Calculations on CrPt6Ga [P4/mmm] with OFR2 yield a net magnetic moment μ of 0.33 μB per atom.
With r2SCAN meta-GGA, we obtain for Tl₂CrFCl₃ [#71] a net magnetic moment μ of 0.57 μB per atom.
Calculations on ZrV₃S₅Te₃ [#156] with SCAN+rVV10 yield a net magnetic moment μ of 0.31 μB per atom.
Calculations on Pd2Co3Pt2Ni [I-4m2] (+1.5% biaxial strain in the (100) plane) with BEEF-vdW yield a net magnetic moment μ of 0.98 μB per atom.
Calculations on Fe2V2O7 [C2/c] with HSE12s yield a net magnetic moment μ of 0.73 μB per atom.
Calculations on TiBi₂FeO₆ [#146] with r2SCAN meta-GGA yield a net magnetic moment μ of 0.40 μB per atom.
Calculations on TaCo2Ga [P4/mmm] with WC yield a net magnetic moment μ of 0.35 μB per atom.
With r2SCAN meta-GGA, we obtain for Mg₃CoO₆ [#148] a net magnetic moment μ of 0.30 μB per atom.
With rVV10, we obtain for VWS₃Se [#156] a net magnetic moment μ of 0.14 μB per atom.
With SOGGA, we obtain for FePdNi₃ [#63] a net magnetic moment μ of 1.01 μB per atom.
Calculations on Cs₂KVCl₆ [#225] with TM yield a net magnetic moment μ of 0.20 μB per atom.
Calculations on Mg4Co2NiZn [R-3m] with mBEEF yield a net magnetic moment μ of 0.38 μB per atom.
Calculations on CoAgNi₆ [#10] with r2SCAN meta-GGA yield a net magnetic moment μ of 0.77 μB per atom.
With AM05, we obtain for Fe₃SnGe [#166] (120° magnetic order) a net magnetic moment μ of 0.00 μB per atom.
Calculations on NbReS3Se [P3m1] with r2SCAN meta-GGA yield a net magnetic moment μ of 0.16 μB per atom.
With GGA-PBEsol, we obtain for wolframite-type nickel molybdate (ε = +1.6% along [010], all other strain components zero) a net magnetic moment μ of 0.33 μB per atom.
With optB86b-vdW+U, we obtain for Ce2O2S [P-3m1] a net magnetic moment μ of 0.40 μB per atom.
With GGA-PBEsol, we obtain for GdPdSn [#189] (fixed GdPdAl cell) a net magnetic moment μ of 2.38 μB per atom.
With HSE06 hybrid DFT, we obtain for Mn₄Co₈ZnIn₃ [#221] (ε_biax = -0.5% in the (110) plane) a net magnetic moment μ of 1.76 μB per atom.
With HSE06 hybrid DFT, we obtain for YFeCd₅ [#123] (ε_biax = +1.6% in the (110) plane) (remark: not the ground state) a net magnetic moment μ of 0.00 μB per atom.
Calculations on lithium chromium oxide [#12] (ε_biax = +1.5% in the (001) plane) with HSE06 hybrid DFT yield a net magnetic moment μ of 0.00 μB per atom.
Calculations on MoVS₂Se₂ [#187] with rMS-RPBEl yield a net magnetic moment μ of 0.16 μB per atom.
Calculations on SmYCo [#71] with SOGGA (remark: doubtful) yield a net magnetic moment μ of 1.99 μB per atom.
With GGA-PBEsol, we obtain for Ta2CoAg [Pmm2] a net magnetic moment μ of 0.07 μB per atom.